HSE06 predicts that an As dangling bond (backed by one Al, one Ga and one In) with added SH near the interface of Al2O3 on As-terminated In0.5Ga0.5As(001) (0.8 Å from interface 2 on the In₀.₅Ga₀.₅As side, bottom As-terminated In₀.₅Ga₀.₅As(001) surface in contact with Al₂O₃) (remark: one site in one model; the site was built around H, so may be tight; a lower structure may be missing; the passivant also bonds to other atoms; includes a wider rearrangement of the stack; a nearby site is lower; a lower state of another sort isn't counted; not checked against measurements) has an Eb(SH) relative to the isolated SH radical, Eb > 0 if bound, EF = EC of In₀.₅Ga₀.₅As of 1.73 eV. r2SCAN predicts that a Si dangling bond (backed by one Ge, one O and one Si) with added SH near the interface of HfO2/SiO2 on Si0.5Ge0.5(001) strained to Si (0.6 Å into the Si₀.₅Ge₀.₅ from interface 1, its upper (001) face against SiO₂) (remark: one site in one model; the site was built around H, so may be tight; a lower structure may be missing; not checked against measurements) has a BE relative to a free SH radical (positive = bound), charge state 0 initial and final of 2.90 eV, an energy released on binding a free SH radical, EF at the VBM of Si₀.₅Ge₀.₅ of 2.90 eV, an energy released on binding a free SH radical, Fermi level at the middle of the Si₀.₅Ge₀.₅ band gap of 2.90 eV and an Eb(SH) relative to the isolated SH radical, Eb > 0 if bound, EF = EC of Si₀.₅Ge₀.₅ of 2.90 eV. HSE06 gives a Ge dangling bond (backed by two Si and one Ge) with added SH near the interface of SiO2 on relaxed Si0.25Ge0.75(001) (1.4 Å deep in Si₀.₂₅Ge₀.₇₅, measured from interface 1) (remark: one site in one model; the site was built around H, so may be tight; a lower structure may be missing; its depth differs with its charge; not checked against measurements) a BE relative to a free SH radical (positive = bound), charge state 0 initial and final of 1.97 eV, an energy released on binding a free SH radical, EF at the VBM of Si₀.₂₅Ge₀.₇₅ of 1.97 eV, an energy released on binding a free SH radical, Fermi level at the middle of the Si₀.₂₅Ge₀.₇₅ band gap of 1.97 eV and an Eb(SH) relative to the isolated SH radical, Eb > 0 if bound, EF = EC of Si₀.₂₅Ge₀.₇₅ of 1.65 eV.